Computed values

Q: What does HSE06 with spin-orbit coupling give for Ge3C6O6N2H14 [P21212]?
A: The difference between the minimum direct gap and the fundamental gap (HSE06+SOC) is 0.01 eV.